First-principles data

ScAlSe3 (P3m1) was studied in LDA, where its calculated band gap equals 1.1 eV. Within PBE, the (010) surface of ZrTiS4 (P21/m) (5.5 Å film) is found to have an electron affinity of 5.6 eV. γ-gallium selenide (R3m) was studied in r2SCAN+D3(BJ) (remark: doubtful: it includes the strain energy of another functional's geometry), where its formation energy equals -0.7 eV per atom. Experiment gives GaSe (phase not stated) a formation enthalpy of -35 kcal/mol (298 K, combustion calorimetry). A slab cut parallel to the (001) plane of zirconium germanate (~11 Å thick, outermost O replaced by Se) was studied in PBE, where its mean distance to the nearest neighbour equals 1.960 Å, its height between the outermost atoms equals 11.57 Å and its distance from a replaced site to the nearest atom of the rest of the film equals 2.340 Å. Within PBEsol, the (101) face of Ba2Mg (I4/mcm) (t_film = 5.6 Å) is found to have a work function of 2.5 eV. The neutral sulfur vacancy in a sheet of ordered GaSe0.75S0.25 (supercell size: 32 atoms) was studied in r2SCAN (remark: doubtful), where its electron affinity equals 4.6 eV. Within PET-MAD-S 1.6 (machine-learned potential), the (10-10) face of wurtzite cadmium selenide (t_film = 7.5 Å) is found to have a surface energy of 0.3 J/m². Within PBE, Ru2Ni2SnGeSi2 (Pm) is found to have a density of 7.997 g/cm³, a mean distance to the nearest neighbour of 2.408 Å, a lattice constant a of 5.619 Å, a lattice constant b of 3.196 Å, a lattice constant c of 6.556 Å and a β of the conventional cell of 90.22 °. Within MACE-MPA-0 (machine-learned potential), the (001) face of aluminum (t_film = 16.1 Å) is found to have a surface energy of 1.0 J/m². When Al (Fm-3m) is measured, the mean surface energy is 1.14 J/m² (in ultra high vacuum or helium). The neutral silver vacancy in Cs2AgAlCl6 (Fm-3m) (40-atom supercell, referenced to the pure elements) was studied in PBE+D3(BJ) (remark: doubtful: it includes the strain energy of another functional's geometry), where its formation energy equals 0.8 eV. Within PET-OMat-S (machine-learned potential), Y2Sc4InGaN8 (Fmm2) is found to have a formation energy of -1.3 eV per atom. CsBSe3 (P21/c) was studied in PBE+D3(BJ), where its calculated band gap equals 1.7 eV.